Simulation summary

gaseous ZnEt2(PMe3), name: diethyl(trimethylphosphine)zinc by r2SCAN-D4//ωB97X-D3(BJ) (remark: not checked against measurements; the ion is at best metastable; a dipole-bound anion wouldn't show in this basis) → adiabatic electron affinity (AEA) with the anion as a loose complex of fragments -0.48 eV
gaseous SeMe(NHMe), name: methyl(methylamido)selenium by ωB97M-V//ωB97X-D3(BJ) (remark: not checked against measurements; the ion is at best metastable) → adiabatic electron affinity (AEA) with the anion as a loose complex of fragments -0.06 eV, VDE of the anion (dissociated into weakly bound fragments) 2.14 eV
gaseous Mo(NtBu)Me2, name: (tert-butylimido)dimethylmolybdenum by B2GP-PLYP-D3(BJ)//ωB97X-D3(BJ) (remark: not checked against measurements; a ground state's spin is unsure) → adiabatic electron affinity EA_ad 0.83 eV
gaseous Ta(O)H(OiPr)2, name: hydridodiisopropoxooxotantalum by PBE0-D3(BJ)//ωB97X-D3(BJ) (remark: not checked against measurements; the ion is at best metastable; a dipole-bound anion wouldn't show in this basis) → adiabatic electron affinity EA_ad -0.08 eV
gaseous ZnMe(NEtMe), name: (ethylmethylamido)(methyl)zinc by ωB97M-V//ωB97X-D3(BJ) (remark: not checked against measurements; the ion is at best metastable) → adiabatic electron affinity EA_ad -0.38 eV, VDE (anion) 0.58 eV
gaseous Ru(CO)4(PH3), name: tetracarbonyl(phosphine)ruthenium by B2GP-PLYP-D3(BJ)//ωB97X-D3(BJ) (remark: not checked against measurements; the ion is at best metastable) → adiabatic electron affinity EA_ad 0.43 eV, VDE (anion) 1.65 eV
gaseous Mo(NCMe), name: (acetonitrile)molybdenum by B2GP-PLYP-D3(BJ)//ωB97X-D3(BJ) (remark: not checked against measurements; a ground state's spin is unsure) → adiabatic electron affinity EA_ad 0.59 eV, VDE (anion) 0.66 eV
gaseous Si(iBu)Cl2, name: dichloro(isobutyl)silicon by r2SCAN-D4//ωB97X-D3(BJ) (remark: this method's mean absolute error is over its lab check's limit) → adiabatic electron affinity EA_ad 2.00 eV
gaseous Si(NH2), name: amidosilicon by ωB97M-V//ωB97X-D3(BJ) (remark: not checked against measurements; a ground state's spin is unsure; the ion is at best metastable) → adiabatic electron affinity EA_ad -0.07 eV, VDE (anion) 0.21 eV
gaseous SiH2(tBu), name: (tert-butyl)dihydridosilicon by ωB97M-V//ωB97X-D3(BJ) → adiabatic electron affinity EA_ad 1.39 eV
gaseous LaI(OH), name: hydroxoiodolanthanum by ωB97M-V//ωB97X-D3(BJ) (remark: not checked against measurements) → adiabatic electron affinity EA_ad 1.02 eV
gaseous AlH(OH)2, name: hydridodihydroxoaluminium by PBE0-D3(BJ)//ωB97X-D3(BJ) (remark: not checked against measurements; the ion is at best metastable) → adiabatic electron affinity EA_ad 0.07 eV, VDE (anion) 0.92 eV
gaseous Ni(CO)3(NH3), name: amminetricarbonylnickel by B2GP-PLYP-D3(BJ)//ωB97X-D3(BJ) (remark: not checked against measurements; spin-contaminated) → adiabatic electron affinity (AEA) with the anion as a loose complex of fragments 0.08 eV, VDE of the anion (dissociated into weakly bound fragments) 1.16 eV
gaseous BH, name: boron monohydride by PBE0-D3(BJ)//ωB97X-D3(BJ) (remark: not checked against measurements; more diffuse functions might bind the anion more) → adiabatic electron affinity EA_ad 0.38 eV, VDE (anion) 0.37 eV
gaseous SeO2, name: selenium dioxide by PBE0-D3(BJ)//ωB97X-D3(BJ) (remark: this method's mean absolute error is over its lab check's limit) → adiabatic electron affinity EA_ad 1.99 eV
gaseous C5H4N (SMILES [c]1ccncc1) by ωB97M-V//ωB97X-D3(BJ) (remark: not checked against measurements) → adiabatic electron affinity EA_ad 1.50 eV
gaseous BCl2(OSiMe3), name: dichloro(trimethylsiloxy)borane by PBE0-D3(BJ)//ωB97X-D3(BJ) (remark: not checked against measurements; the ion is at best metastable; a dipole-bound anion wouldn't show in this basis) → adiabatic electron affinity EA_ad -0.14 eV
gaseous Ge(dmap), name: (1-dimethylamino-2-propoxo)germanium by ωB97M-V//ωB97X-D3(BJ) (remark: not checked against measurements) → electron affinity (adiabatic, anion rearranged) 0.02 eV
gaseous MoCp2H2, name: bis(cyclopentadienyl)dihydridomolybdenum by ωB97M-V//ωB97X-D3(BJ) (remark: not checked against measurements; the ion is at best metastable) → adiabatic electron affinity EA_ad -0.51 eV, VDE (anion) 0.68 eV
gaseous Ga(OAc), name: (acetato)gallium by ωB97M-V//ωB97X-D3(BJ) (remark: not checked against measurements; more diffuse functions might bind the anion more; the ion is at best metastable) → adiabatic electron affinity EA_ad -0.05 eV, VDE (anion) 0.13 eV
gaseous CF3CFCN by ωB97M-V//ωB97X-D3(BJ) (remark: not checked against measurements) → adiabatic electron affinity EA_ad 2.67 eV
gaseous SiH3NSiH2 by ωB97M-V//ωB97X-D3(BJ) (remark: not checked against measurements) → adiabatic electron affinity EA_ad 0.96 eV
gaseous CF3SO3H, name: trifluoromethanesulfonic acid by r2SCAN-D4//ωB97X-D3(BJ) (remark: not checked against measurements) → adiabatic electron affinity (AEA) with the anion as a loose complex of fragments 1.84 eV, VDE of the anion (dissociated into weakly bound fragments) 5.02 eV
gaseous F2, name: fluorine by B2GP-PLYP-D3(BJ)//ωB97X-D3(BJ) (remark: not checked against measurements) → adiabatic electron affinity (anion strongly elongated) 3.32 eV, VDE (pronounced bond lengthening in the anion) 4.64 eV
gaseous GaH(NH3), name: amminehydridogallium by r2SCAN-D4//ωB97X-D3(BJ) (remark: not checked against measurements; the ion is at best metastable; a dipole-bound anion wouldn't show in this basis) → adiabatic electron affinity (AEA) with the anion as a loose complex of fragments 0.08 eV
gaseous CuCp(NH3), name: ammine(cyclopentadienyl)copper by ωB97M-V//ωB97X-D3(BJ) (remark: not checked against measurements; more diffuse functions might bind the anion more) → adiabatic electron affinity EA_ad 0.02 eV, VDE (anion) 0.06 eV
gaseous C2F3I, name: trifluoroiodoethylene by PBE0-D3(BJ)//ωB97X-D3(BJ) (remark: not checked against measurements) → adiabatic electron affinity EA_ad 1.01 eV, VDE (anion) 2.68 eV
gaseous BO, name: boron monoxide by ωB97M-V//ωB97X-D3(BJ) → adiabatic electron affinity EA_ad 2.66 eV
gaseous SnF3(PMe3), name: trifluoro(trimethylphosphine)tin by ωB97M-V//ωB97X-D3(BJ) (remark: not checked against measurements) → adiabatic electron affinity (AEA) with the anion as a loose complex of fragments 3.53 eV
gaseous OSiMe3, name: trimethylsiloxyl radical by B2GP-PLYP-D3(BJ)//ωB97X-D3(BJ) → adiabatic electron affinity EA_ad 2.96 eV
gaseous Zr(NEt2)4, name: tetrakis(diethylamido)zirconium by PBE0-D3(BJ)//ωB97X-D3(BJ) (remark: not checked against measurements; more diffuse functions might bind the anion more; the ion is at best metastable) → adiabatic electron affinity EA_ad -0.33 eV, VDE (anion) 0.04 eV
gaseous SnH3Ph, name: trihydrido(phenyl)tin by r2SCAN-D4//ωB97X-D3(BJ) (remark: not checked against measurements; the ion is at best metastable) → adiabatic electron affinity EA_ad -0.09 eV, VDE (anion) 1.34 eV